Computed values

Calculations on Al3GeS2 (P3m1) with r2SCAN yield a magnetic moment per atom of 0.00 μB per atom.

With r2SCANh, we obtain for triclinic Bi₄Ge₅HO₁₄(BO₃) (No. 1) a computed band-gap energy of 4.67 eV.